With r²SCAN+rVV10, we obtain for a trigonal Si₃N₄(101̄0)/SrRuO₃(100) stack (remark: this method missed its lab check) an out-of-plane high-frequency dielectric constant of the film of 4.07. With r²SCAN+rVV10, we obtain for a LaRh(010)/Bi₄Te₃(101̄1) stack (remark: this method failed a lab check: work of separation) an ideal work of separation (W_sep) of 1.66 J/m2. With r²SCAN+rVV10 with HSE06 band edges, we obtain for Sr₂Ta₂O₇(010)/InGaO₃(112̄0) a valence band lineup (Sr₂Ta₂O₇ measured from InGaO₃) of -0.60 eV and a conduction band lineup (Sr₂Ta₂O₇ measured from InGaO₃) of 0.46 eV. With HSE06, we obtain for TiSi(111)/Si(001) interface with Zr substituted for Ti (1.12×10¹⁴ atoms/cm²) (remark: an idealized interface; the same calculation in r2SCAN failed its lab check) a site energy when replacing titanium in the second atomic layer of TiSi, with the main interface site taken as zero of 0.00 eV and a site energy when replacing titanium in the interior of TiSi, with the main interface site taken as zero of 0.43 eV. With r²SCAN+rVV10, we obtain for an AuSn₄(010)/ZnF₂(110) stack a shortest distance across the interface of 2.58 Å and an interfacial dipole shift of -0.93 eV. With r²SCAN with HSE06 band edges, we obtain for Rh2Si on 4H-SiC(000-1) (remark: this method failed its lab check) an electron injection barrier of 1.23 eV and a hole injection barrier of 1.91 eV. With r²SCAN+rVV10, we obtain for Ir(111) on top of PdSi(011) (remark: this method failed its lab check) a separation work of 3.72 J/m2, an interfacial work of adhesion (bounded above by 2γ of the metal) of 3.72 J/m2 and a θc of 74 degrees. Calculations on a Rh(100)/Ni(100) stack with r²SCAN+rVV10 yield an ideal work of separation (W_sep) of 4.68 J/m2, a shortest distance across the interface of 2.30 Å and a contact potential of 0.13 eV. Calculations on a hexagonal BN(0001)/CaSb₂O₆(112̄0) stack with r²SCAN+rVV10 yield an ideal work of separation (W_sep) of 0.30 J/m2, a shortest distance across the interface of 2.79 Å and an interfacial dipole shift of -0.20 eV. With r²SCAN+rVV10 with HSE06 band edges, we obtain for CaMnO₃(010)/ZnSnF₆(011̄2) a valence band lineup (CaMnO₃ measured from ZnSnF₆) of 1.95 eV and a conduction band lineup (CaMnO₃ measured from ZnSnF₆) of -2.46 eV. Calculations on the SiGe (53.125% Ge)–Si heterointerface on Si(001) with HSE06 with spin–orbit coupling yield a conduction band lineup (Si measured from Si₀.₄₆₈₇₅Ge₀.₅₃₁₂₅) of -0.186 eV, a valence band lineup (Si₀.₄₆₈₇₅Ge₀.₅₃₁₂₅ measured from Si) of 0.550 eV, a calculated band gap Eg of Si₀.₄₆₈₇₅Ge₀.₅₃₁₂₅ of 0.758 eV and a calculated band gap Eg of Si of 1.123 eV. With r²SCAN with HSE06 band edges, we obtain for the interface between ScB₂ and 4H-SiC(0001) (remark: this method failed its lab check) an electron injection barrier of 1.23 eV and a hole injection barrier of 1.90 eV. With r²SCAN+rVV10, we obtain for a LuMg(100)/VNi₃(001) stack an ideal work of separation (W_sep) of 3.94 J/m2, a shortest distance across the interface of 2.40 Å and a contact potential of -1.36 eV. With r²SCAN+rVV10, we obtain for a SrSiO₃(101̄)/Bi₂Se₃(0001) stack an ideal work of separation (W_sep) of 0.39 J/m2, a shortest distance across the interface of 2.20 Å and an interfacial dipole shift of -0.42 eV. With r²SCAN with hybrid band edges, we obtain for amorphous Y₀.₇Ta₀.₃O₁.₅₄N₀.₁₇ deposited on GaN (remark: a learned potential made the glass; this method failed a lab check: barrier for electrons) an electron tunneling barrier of 1.386 eV. With r²SCAN+rVV10, we obtain for Au(111) on Sc-ended ScB2(0001) (aluminium diboride structure) a separation work of 3.62 J/m2, a θc of 0 degrees and a vertical distance across the interface of 2.39 Å. Calculations on RuAl(110) on ZrO2(110) (polar orthorhombic hafnia structure) with r²SCAN+rVV10 yield a vertical distance across the interface of 1.80 Å. Calculations on a Ni₂Ge(001)/ZnO(112̄0) stack with r²SCAN+rVV10 yield a shortest distance across the interface of 1.94 Å and an interfacial dipole shift of -0.01 eV. With r²SCAN+rVV10, we obtain for a Li(110)/KO(111) stack a shortest distance across the interface of 3.61 Å and an interfacial dipole shift of 1.21 eV. With r²SCAN with HSE06 band edges, we obtain for the interface between TiSi and Si(111), with La segregation (remark: this method failed its lab check) an electron injection barrier of 0.41 eV and a hole injection barrier of 0.71 eV. Calculations on a ThRh₃(100)/As₂Te₃(100) stack with r²SCAN+rVV10 (remark: this method failed a lab check: work of separation) yield an ideal work of separation (W_sep) of 3.22 J/m2. With r2SCAN, we obtain for N in place of Si at the interface of CoSi2(110) on Si(110) (1.59×10¹⁴ per cm²) (remark: another sort of site lies lower; the contact is strongly strained; a lone dopant may differ; an idealized interface; this method failed its lab check) a dopant segregation energy (interface minus Si bulk) of -0.91 eV, an interfacial segregation energy relative to bulk CoSi₂ of -2.82 eV and a partitioning energy (bulk CoSi₂ minus bulk Si) of 1.90 eV. With r²SCAN+rVV10, we obtain for Fm-3m MgS(100) on I-42m Cu2CdGeSe4(001) an ideal work of separation (W_sep) of 0.40 J/m2, a shortest distance across the interface of 2.34 Å and an interfacial dipole shift of -0.65 eV. Calculations on the interface between Mo₃Ge and diamond(111) with r²SCAN with HSE06 band edges (remark: this method failed its lab check) yield an electron injection barrier of 3.95 eV and a hole injection barrier of 1.35 eV. With r²SCAN+rVV10, we obtain for P4/mmm MnIr(110) on P-6m2 InSe(0001) a shortest distance across the interface of 2.47 Å and an interfacial dipole shift of 0.24 eV. Calculations on Cu₂ZnGeSe₄(101)/CdBr₂(0001) [4H polytype] with r²SCAN+rVV10 with HSE06 band edges yield a valence band lineup (Cu₂ZnGeSe₄ measured from CdBr₂) of 2.04 eV and a conduction band lineup (Cu₂ZnGeSe₄ measured from CdBr₂) of -1.06 eV. Calculations on Re(0001) on top of YTaO₄(1̄11) with r²SCAN+rVV10 (remark: this method failed a lab check: a work of adhesion's change between two substrates) yield a separation work of 1.60 J/m2, an interfacial work of adhesion (bounded above by 2γ of the metal) of 1.60 J/m2 and a θc of 120 degrees. Calculations on crystalline Ir on amorphous HfSiO4 with 2 O/nm² between them with r2SCAN (remark: a learned potential made the glass) yield a workfunction of the detached gate metal of 5.888 eV and an unrelaxed W_sep of 1.198 J/m2. Calculations on the interface between TiRu and c-BN(001) with r²SCAN with HSE06 band edges (remark: this method failed its lab check) yield an electron injection barrier of 3.27 eV and a hole injection barrier of 2.51 eV. Calculations on the interface between ReSi and Ge(110) with r²SCAN with HSE06 band edges yield an electron injection barrier of 0.54 eV and a hole injection barrier of 0.11 eV. With r²SCAN+rVV10 with HSE06 band edges, we obtain for P63/mmc MoTe2(0001) on F-43m GaN(110) a valence band lineup (MoTe₂ measured from GaN) of 0.82 eV and a conduction band lineup (MoTe₂ measured from GaN) of -0.97 eV. With r²SCAN+rVV10, we obtain for a CuAl(001)/Bi₂Te₃(0001) stack (remark: this method failed a lab check: work of separation) an ideal work of separation (W_sep) of 0.98 J/m2.